Within HSE06@PBE, an isolated sheet of BiSbSe3 (+1% uniaxial strain along the shortest lattice vector) (remark: doubtful) is found to have an electron affinity χ of 4.93 eV.

An isolated sheet of molybdic anhydride (-1.5% equibiaxial in-plane strain) was studied in PBE+SOC, where its electron affinity χ equals 6.75 eV.